compound; case; method; remark; Bader charge of Ru (ground state) [e]; Bader charge of Ru (with the core hole, counting its charge) [e]
bare Ru(0001) surface; "surface Ru atom (bonded to 9 Ru, and to Sn of the adsorbate; level with the adsorbate-free surface's top heavy atom) beside reacted Sn(NMe2)4 (split into C6H18N3Sn (on Ru) and C2H6N (on Ru)), coverage 0.99 per nm²"; r²SCAN on r²SCAN+rVV10 geometries; other products may be lower; -0.20; -0.47